Computed values

Q: What does B3LYP-D4/C-PCM give for the second transition state of water attack on the GaAs model cluster Ga(OH)2(H2O)-AsH2 in aqueous solution (Ga–As cleavage pathway) (3 further explicit waters, in pure water, hydrolysis; at this point: Ga-As breaks)?
A: The length of the Ga–As bond to the leaving group is 2.947 Å and the magnitude of the imaginary vibrational frequency is 31 1/cm.